HSE06 gives monoclinic Cd<sub>2</sub>Zn<sub>2</sub>Te<sub>3</sub>Se (space group C2) a calculated minimum direct band gap of 1.76 eV, a calculated band gap with SOC of 1.52 eV and a calculated direct band gap with SOC of 1.52 eV. r2SCAN+rVV10 gives SrCoB (space group P4/nmm) a 3d orbital population per Co atom (occupied states) of 7.9, an occupied Co 3d band centre relative to E<sub>F</sub> of -2.32 eV, a 2p orbital population per B atom (occupied states) of 2.8 and an occupied B 2p band centre relative to E<sub>F</sub> of -3.28 eV. r²SCAN gives the 119Sn Mössbauer resonance in orthorhombic intermetallic Sr<sub>3</sub>In<sub>3</sub>Sn<sub>2</sub> (space group Cmcm) a Sn isomer shift relative to CaSnO<sub>3</sub> or SnO<sub>2</sub> of 2.02 mm/s, a Mössbauer quadrupole splitting of tin of 0.58 mm/s, an EFG tensor eigenvalue V<sub>zz</sub> for Sn of -6.47 ×10²¹ V/m² and a Sn quadrupolar asymmetry parameter η<sub>Q</sub> of 0.75. r²SCAN predicts that monoclinic Ba<sub>6</sub>ZnRu<sub>2</sub>O<sub>12</sub> (barium zinc ruthenium oxide) (space group C2/m) has a bulk-to-shear modulus ratio of 2.16, a longitudinal wave velocity of 5.00 km s⁻¹, a transverse sound velocity of 2.68 km s⁻¹, a mean sound speed of 2.99 km s⁻¹, a Θ<sub>D</sub> of 356 K and a minimum phonon thermal conductivity of 0.92 W/mK.